At the EAM (force field) level, Pt3NiAl4 in R3 (+1% biaxial strain in the (0001) plane, other dimensions held) (remark: without LO-TO splitting) shows a maximum zone-center phonon frequency (no LO-TO splitting) of 310 cm^-1.
At the PBEsol level, InC in P63/mmc (remark: without LO-TO splitting) shows a maximum zone-center phonon frequency (no LO-TO splitting) of 494 cm^-1.
According to rigid-ion Morse (force field), SnZrO4 in Cmmm (-1% (010) biaxial strain) (remark: without LO-TO splitting) has a maximum zone-center phonon frequency (no LO-TO splitting) of 918 cm^-1.
At the PBE level, Pb2ZrTiO6 (PZT 50/50) in P4mm (under uniaxial strain of -1% in the [001] direction) (remark: without LO-TO splitting) shows a maximum zone-center phonon frequency (no LO-TO splitting) of 738 cm^-1.
At the MACE-MPA-0 (machine-learned potential) level, Ga2NaKTe4 in I422 (+2% uniaxial deformation along [110], cell otherwise fixed) (remark: without LO-TO splitting) shows a maximum zone-center phonon frequency (no LO-TO splitting) of 206 cm^-1.
According to PBEsol, Cs3Cl2Br in Immm (under uniaxial strain of -2.4% in the [100] direction) (remark: without LO-TO splitting) has a maximum zone-center phonon frequency (no LO-TO splitting) of 118 cm^-1.
At the GFN1-xTB (tight binding) level, C (carbon) in R-3m (-2% (0001) biaxial strain) (remark: without LO-TO splitting) shows a maximum zone-center phonon frequency (no LO-TO splitting) of 1635 cm^-1. Experiment gives unstrained C (diamond, Fd-3m) a highest zone-centre phonon of 1332 cm⁻¹ (single crystal, T2g, Raman).
According to PET-OMat-S (machine-learned potential), Ag2AuSn in P3m1 (remark: without LO-TO splitting) has a maximum zone-center phonon frequency (no LO-TO splitting) of 148 cm^-1.